Computed values

| crystal | symmetry | method | atomic volume [Å³/atom] |
|---|---|---|---|
| Na5Mg2Tl4 | P2/m | DFT-r2SCAN | 27.7 |